Calculated properties

formula	symmetry	case	method	remark	result
ReS3SeV	No. 156	-	PBE+D3(BJ)	-	density of states N(E) averaged over approximately EF ± 0.2 eV 0.732 states/eV per atom; degree of spin polarisation around EF -6.94 %; largest single-site spin moment (m_max) 0.524 μB
NbTa3Si4	Pmmm	at 10 GPa	GGA-PBEsol	-	density of states N(E) averaged over approximately EF ± 0.2 eV 0.398 states/eV per atom
ordered Ti0.5Hf0.5Si2	No. 22	-	GGA-PBE	-	density of states N(E) averaged over approximately EF ± 0.2 eV 0.346 states/eV per atom
N2TiW	No. 156	-	rSCAN	-	density of states N(E) averaged over approximately EF ± 0.2 eV 0.173 states/eV per atom; ⟨vF⟩ 2.816 10⁵ m/s
IPPd8	No. 81	uniaxial strain ∥ [110]: -2%	GGA-PBEsol	-	density of states N(E) averaged over approximately EF ± 0.2 eV 0.461 states/eV per atom
HfN3NbTi	No. 156	(0001) biaxial strain, ε = -0.8%	GGA-PBEsol	-	density of states N(E) averaged over approximately EF ± 0.2 eV 0.398 states/eV per atom; E_strained − E_unstrained 2.011 meV per atom; mean in-plane stress (negative in compression) -3.686 GPa
C2SiTa2V	No. 107	-	PW91	-	density of states N(E) averaged over approximately EF ± 0.2 eV 0.396 states/eV per atom
Ag4O4V	No. 82	(100) biaxial strain, ε = +1%	GGA-PBE	doubtful	density of states N(E) averaged over approximately EF ± 0.2 eV 0.193 states/eV per atom
NNb	No. 186	-	GGA-PBEsol	-	density of states N(E) averaged over approximately EF ± 0.2 eV 0.291 states/eV per atom; ⟨vF⟩ 3.295 10⁵ m/s
PtPdSi2	Pmc21	-	LAK	-	density of states N(E) averaged over approximately EF ± 0.2 eV 0.234 states/eV per atom
NSiTaW	No. 25	-	revPBE	-	density of states N(E) averaged over approximately EF ± 0.2 eV 0.390 states/eV per atom; ⟨vF⟩ 4.500 10⁵ m/s
CrHfN4Ti2	No. 47	-	rVV10	-	density of states N(E) averaged over approximately EF ± 0.2 eV 0.399 states/eV per atom; degree of spin polarisation around EF -7.50 %; largest single-site spin moment (m_max) 1.972 μB
Nb2Cr2CN	P4mm	-3% uniaxial strain along [100]	GGA-PBEsol	-	density of states N(E) averaged over approximately EF ± 0.2 eV 0.397 states/eV per atom; E_strained − E_unstrained 14.26 meV per atom; stress along the uniaxial loading direction (positive for tension) -14.02 GPa
Al2MoNi	No. 225	-	GGA-PBE	-	density of states N(E) averaged over approximately EF ± 0.2 eV 0.836 states/eV per atom; ⟨vF⟩ 4.004 10⁵ m/s; isotropically averaged Drude plasma energy 5.535 eV; ρ × λ (directional average) 7.084 10⁻¹⁶ Ω m²
Ni4SiGe3	Pm	at 6 GPa	GGA-PBEsol	-	density of states N(E) averaged over approximately EF ± 0.2 eV 0.278 states/eV per atom
CsCl-type AuCd	-	(001) biaxial strain, ε = +1.6%	LDA+SOC	-	density of states N(E) averaged over approximately EF ± 0.2 eV 0.243 states/eV per atom; ⟨vF⟩ 14.71 10⁵ m/s
TiMoN2	P63/mmc	-2% biaxial strain in the (0001) plane	GGA-PBEsol	-	density of states N(E) averaged over approximately EF ± 0.2 eV 0.329 states/eV per atom
AlZn	No. 65	-	rev-vdW-DF2	-	density of states N(E) averaged over approximately EF ± 0.2 eV 0.365 states/eV per atom; ⟨vF⟩ 13.53 10⁵ m/s
Co2FeNi4Pt	No. 115	-	r2SCAN+rVV10	-	density of states N(E) averaged over approximately EF ± 0.2 eV 0.759 states/eV per atom; degree of spin polarisation around EF -60.18 %; largest single-site spin moment (m_max) 2.988 μB
Cd2CoMgO4	No. 160	-	MS2	not the ground state; doubtful	density of states N(E) averaged over approximately EF ± 0.2 eV 0.046 states/eV per atom; degree of spin polarisation around EF 55.07 %
CIn	No. 225	-	GGA-PBEsol	-	density of states N(E) averaged over approximately EF ± 0.2 eV 0.505 states/eV per atom; ⟨vF⟩ 7.978 10⁵ m/s; GH 64.70 GPa; modulus of elasticity (Hill average) 168.8 GPa; elastic stiffness coefficient c11 248.1 GPa; elastic stiffness coefficient c12 92.09 GPa
cubic H2Hf	-	-	GGA-PBEsol	-	density of states N(E) averaged over approximately EF ± 0.2 eV 0.401 states/eV per atom; ⟨vF⟩ 2.859 10⁵ m/s
TiTaAl2	Pmmm	at 3 GPa	WC	-	density of states N(E) averaged over approximately EF ± 0.2 eV 0.638 states/eV per atom; ⟨vF⟩ 4.166 10⁵ m/s
Fe3Mn	No. 10	-	GGA-PBE	-	density of states N(E) averaged over approximately EF ± 0.2 eV 1.022 states/eV per atom; ⟨vF⟩ 2.629 10⁵ m/s; degree of spin polarisation around EF 46.86 %; largest single-site spin moment (m_max) 2.226 μB